Computed values

## PbAl2ZrO6 [R32]
PBE results
formation energy: -2.5 eV atom⁻¹

## Y3GeN3O2 [No. 42]
PBEsol results
formation energy: -2.0 eV atom⁻¹